Simulation summary

- Y₂CoRh₃B₄C₂ [C222]: r²SCAN E_form -0.6 eV atom⁻¹
- Li₈Pb₃ [C2/m]: r²SCAN E_form -0.4 eV atom⁻¹
- CaPdPtAu₄ [I-4m2]: HSE06 E_form -0.4 eV atom⁻¹
- Ti3Co [Imm2]: HSE06 (remark: doubtful: it includes the strain energy of another functional's geometry) E_form 0.0 eV atom⁻¹
- Hf₄TiN₄ [I4/m]: r²SCAN E_form -1.8 eV atom⁻¹
- Rh₅CuAl₄ [P4/mmm]: HSE06 (remark: doubtful: it includes the strain energy of another functional's geometry) E_form -1.1 eV atom⁻¹
- Zr₃PtPd₂Zn₃ [P-62m]: PET-OMat-S (machine-learned potential) E_form -0.6 eV atom⁻¹
- TaPt₄ [I4/m]: r²SCAN-L E_form -0.5 eV atom⁻¹